Crystal, Symmetry, System, Functional, Result
Cr3N, P6322, -4.5% biaxial strain in the (0001) plane, hybrid DFT (HSE06), average DOS within approximately ±0.2 eV of the Fermi level 0.543 states/eV per atom; ΔE vs. the undeformed cell 70.29 meV atom⁻¹; average in-plane stress (tensile positive) -27.07 GPa
ZrGe, "Cmcm, orthorhombic", +3% (001) biaxial strain, HSE12, average DOS within approximately ±0.2 eV of the Fermi level 0.256 states/eV per atom; avg. Fermi velocity v_F 5.431 10⁵ m/s; ΔE vs. the undeformed cell 24.39 meV atom⁻¹; average in-plane stress (tensile positive) 6.624 GPa
NbRh, "P4/mmm, tetragonal", "+2.4% shear, axes [100] and [001]", SCAN+rVV10, average DOS within approximately ±0.2 eV of the Fermi level 0.762 states/eV per atom; avg. Fermi velocity v_F 6.423 10⁵ m/s; ΔE vs. the undeformed cell 3.358 meV atom⁻¹; τ 2.841 GPa
MoSi2-type Au2Al, "I4/mmm, tetragonal", +1% (001) biaxial strain, HSE12, average DOS within approximately ±0.2 eV of the Fermi level 0.205 states/eV per atom; avg. Fermi velocity v_F 13.40 10⁵ m/s; ΔE vs. the undeformed cell 1.848 meV atom⁻¹; average in-plane stress (tensile positive) 1.732 GPa
B19 TiPt, -, "(001) biaxial strain, ε_∥ = +2%, ε_⊥ = 0", rev-vdW-DF2, average DOS within approximately ±0.2 eV of the Fermi level 1.058 states/eV per atom; avg. Fermi velocity v_F 3.189 10⁵ m/s
AuCuZnAl, F-43m, -, hybrid DFT (HSE06), average DOS within approximately ±0.2 eV of the Fermi level 0.156 states/eV per atom; avg. Fermi velocity v_F 16.76 10⁵ m/s; arithmetic mean of the Voigt and Reuss shear moduli 30.68 GPa; polycrystalline Young's modulus (Hill) 85.10 GPa; single-crystal elastic constant C11 132.9 GPa; single-crystal elastic constant C12 121.6 GPa
Ca2CuO3, "Immm, orthorhombic", "-3% [100] uniaxial strain, lateral dimensions fixed", DFT-PBEsol, average DOS within approximately ±0.2 eV of the Fermi level 0.115 states/eV per atom; ΔE vs. the undeformed cell 6.666 meV atom⁻¹; longitudinal stress in uniaxial tension (+) or compression (−) -6.002 GPa
ScZrW4, "F-43m, cubic", -, SCAN, average DOS within approximately ±0.2 eV of the Fermi level 0.660 states/eV per atom
TiPt2Ni, "I4/mmm, tetragonal", -, DFT-PBEsol, "average DOS within approximately ±0.2 eV of the Fermi level 0.674 states/eV per atom; avg. Fermi velocity v_F 3.096 10⁵ m/s; Drude ħω_p (rms average over x, y and z) 4.086 eV; in-plane Drude plasma frequency 3.788 eV; Drude plasma energy ħω_p along the c axis 4.623 eV; ρ_0λ averaged over transport directions 13.13 10⁻¹⁶ Ω m²"
Ni2Cu3, "R-3m, rhombohedral", -, TM, average DOS within approximately ±0.2 eV of the Fermi level 0.650 states/eV per atom; electron spin polarization in an energy window around E_F -22.72 %; maximum spin magnetic moment on a single atom 0.246 μ_B
Co2NbSi2, I4/mmm, +0.8% biaxial strain in the (100) plane, DFT-PBEsol, average DOS within approximately ±0.2 eV of the Fermi level 0.496 states/eV per atom; ΔE vs. the undeformed cell 1.891 meV atom⁻¹; average in-plane stress (tensile positive) 3.027 GPa
Rh3PtGa2, P-3m1, on the lattice of Rh3NiGa2, optB88-vdW+SOC, average DOS within approximately ±0.2 eV of the Fermi level 0.506 states/eV per atom
Cd4SSeTe2, R-3m, at 1.5 GPa, hybrid DFT (HSE06), average DOS within approximately ±0.2 eV of the Fermi level 0.152 states/eV per atom
IrIn2, P-62m, -, SG4, average DOS within approximately ±0.2 eV of the Fermi level 0.409 states/eV per atom
AlPt2Zn2Ga2, "R-3m, rhombohedral", -, TM, average DOS within approximately ±0.2 eV of the Fermi level 0.311 states/eV per atom
Heusler TiRu2Ga, "Fm-3m, cubic", -, HISS, average DOS within approximately ±0.2 eV of the Fermi level 0.610 states/eV per atom; avg. Fermi velocity v_F 4.045 10⁵ m/s
Mg3SnS4, "P4/mmm, tetragonal", "+3.6% shear, axes [100] and [001]", r²SCAN-L, average DOS within approximately ±0.2 eV of the Fermi level 0.019 states/eV per atom; ΔE vs. the undeformed cell 2.989 meV atom⁻¹; τ 1.364 GPa
TiNbMoCu, "F-43m, cubic", -, AM05, average DOS within approximately ±0.2 eV of the Fermi level 0.995 states/eV per atom; avg. Fermi velocity v_F 3.408 10⁵ m/s
Mg2Sc2Cu3, R-3m, -, DFT (r2SCAN), average DOS within approximately ±0.2 eV of the Fermi level 0.498 states/eV per atom
ZnSnBi2, I-42d, -1.5% uniaxial strain along [001], DFT (r2SCAN), average DOS within approximately ±0.2 eV of the Fermi level 0.056 states/eV per atom; ΔE vs. the undeformed cell 0.836 meV atom⁻¹; longitudinal stress in uniaxial tension (+) or compression (−) -0.506 GPa
ZrNiSi4, R-3m, -, SCAN+rVV10, average DOS within approximately ±0.2 eV of the Fermi level 0.255 states/eV per atom
BaPtGa, "P-6m2, hexagonal", -, MGGAC, average DOS within approximately ±0.2 eV of the Fermi level 0.776 states/eV per atom; avg. Fermi velocity v_F 4.325 10⁵ m/s
CrB-type NiB, -, -, DFT (LDA), average DOS within approximately ±0.2 eV of the Fermi level 0.276 states/eV per atom; avg. Fermi velocity v_F 4.575 10⁵ m/s
RbF2, "I4/mmm, tetragonal", +3% axial strain in the [100] direction, MS-PBEl, average DOS within approximately ±0.2 eV of the Fermi level 1.681 states/eV per atom; avg. Fermi velocity v_F 0.657 10⁵ m/s